{"formula": "clean (110) surface of tungsten", "case": "inhibitor layer of dichlorodimethylsilane (bound by SiMe2Cl2 → SiC2H6* + 2 Cl*), lateral cell area: 1.48 nm²", "xc": "optB88-vdW//r2SCAN+rVV10", "remark": "r2SCAN+rVV10 missed its lab check on layers' densities and losses; its electronic state is in doubt", "saturation coverage (until sites run out or further molecules gain over 0.7 eV less than the first) [molecules per nm²]": 2.0}
{"formula": "amorphous Si3N4 with 4.3 NH2 and 4.3 NH per nm²", "case": "inhibitor layer of benzenethiol (bound by PhSH + NH2* → C6H5S* + NH3), 1.16 nm² cell", "xc": "optB88-vdW//r2SCAN+rVV10", "remark": "r2SCAN+rVV10 missed its lab check on layers' densities and losses; one patch of a glass that a learned potential made; the slab has a lower form; this layer may not form", "saturation coverage (until sites run out or further molecules gain over 0.6 eV less than the first) [molecules per nm²]": 3.4}
{"formula": "a-HfO₂ surface covered with fluorine at 6.7 atoms/nm²", "case": "inhibitor layer of butanethiol (bound by BuSH + F* → C4H9S* + HF), lateral cell area: 1.19 nm²", "xc": "HSE06-D3(BJ)//r2SCAN+rVV10", "remark": "r2SCAN+rVV10 missed its lab check on layers' densities and losses; one patch of a glass that a learned potential made; sensitive to the site; the full layer is unfavourable at 200 °C and 100 Pa; the slab has a lower form; this layer may not form", "saturation coverage (until sites run out or further molecules gain over 0.8 eV less than the first) [molecules per nm²]": 4.2}
{"formula": "amorphous SiO₂ surface bearing 4.1 OH groups per nm²", "case": "inhibitor layer of bis(dimethylamino)dimethylsilane (bound by SiMe2(NMe2)2 + H* → SiC4H12N* + C2H7N), lateral cell area: 1.45 nm²", "xc": "ωB97M-V//r2SCAN+rVV10", "remark": "r2SCAN+rVV10 missed its lab check on layers' densities and losses; one patch of a glass that a learned potential made; the slab has a lower form", "saturation coverage (until sites run out or further molecules gain over 0.7 eV less than the first) [molecules per nm²]": 2.1}
{"formula": "amorphous Al₂O₃ surface bearing 7.2 OH groups per nm²", "case": "inhibitor layer of benzoic acid (bound by PhCOOH + OH* → C7H5O2* + H2O), lateral cell area: 1.11 nm²", "xc": "r2SCAN+rVV10", "remark": "this method missed its lab check on layers' densities and losses; one patch of a glass that a learned potential made; the slab has a lower form", "saturation coverage (until sites run out or further molecules gain over 1.0 eV less than the first) [molecules per nm²]": 4.5}
{"formula": "clean (110) surface of molybdenum", "case": "inhibitor layer of HCOOH (bound by HCOOH → CHO2* + ½ H2), lateral cell area: 1.54 nm²", "xc": "optB88-vdW//r2SCAN+rVV10", "remark": "r2SCAN+rVV10 missed its lab check on layers' densities and losses; the full layer is bonded otherwise than a lone molecule", "saturation coverage (until sites run out or further molecules gain over 1.7 eV less than the first) [molecules per nm²]": 7.2}
{"formula": "clean (111) surface of copper", "case": "inhibitor layer of pyrrole (bound by pyrrole → C4H4N* + ½ H2), lateral cell area: 1.48 nm²", "xc": "optB88-vdW//r2SCAN+rVV10", "remark": "r2SCAN+rVV10 missed its lab check on layers' densities and losses; the full layer is unfavourable at 200 °C and 100 Pa", "saturation coverage (until sites run out or further molecules gain over 0.5 eV less than the first) [molecules per nm²]": 4.0}
{"formula": "clean (0001) surface of ruthenium", "case": "inhibitor layer of methanesulfonic acid (bound by MeSO3H → CH3SO3* + ½ H2), lateral cell area: 1.57 nm²", "xc": "r2SCAN+rVV10", "remark": "this method missed its lab check on layers' densities and losses", "saturation coverage (until sites run out or further molecules gain over 1.4 eV less than the first) [molecules per nm²]": 5.7}
{"formula": "a-MoO₃ surface (4.1 OH nm⁻²) representing the native oxide of molybdenum", "case": "inhibitor layer of butanethiol (bound by BuSH + OH* → C4H9S* + H2O), lateral cell area: 1.46 nm²", "xc": "optB88-vdW//r2SCAN+rVV10", "remark": "r2SCAN+rVV10 missed its lab check on layers' densities and losses; one patch of a glass that a learned potential made; the full layer is unfavourable at 200 °C and 100 Pa; this layer may not form", "saturation coverage (until sites run out or further molecules gain over 0.5 eV less than the first) [molecules per nm²]": 4.1}
{"formula": "Si(100)-(2×1) with one Si–NH₂ and one Si–H per dimer and all Si–NH₂ sites along the same edge of the row", "case": "inhibitor layer of aniline (bound by aniline → C6H6N* + H*, opening a bond of the surface), lateral cell area: 1.18 nm²", "xc": "HSE06-D3(BJ)//r2SCAN+rVV10", "remark": "r2SCAN+rVV10 missed its lab check on layers' densities and losses; this layer may not form", "saturation coverage (until sites run out or further molecules gain over 0.5 eV less than the first) [molecules per nm²]": 2.5}